Computed values

Formula; Space group; Theory; Result
Al2SSe2; Imm2, no. 44; PET-OMat-S (machine-learned potential); formation energy -0.91 eV per atom
BaAg2Ga2; I4/mmm, no. 139; r2SCAN+SOC; volume 23.4 Å³ per atom